Simulation summary

Crystal  Symmetry  System  Theory  Compression modulus [GPa]
Mg1 Rh2 S4  Fd-3m  lattice fixed to that of MnRh2S4  PBEsol  147